Task: estimate the PBEsol+D3(BJ) result for SrZn2P2 [No. 164] (pressurized to 12 GPa) (remark: doubtful).
Answer: electron band mass 0.33 m₀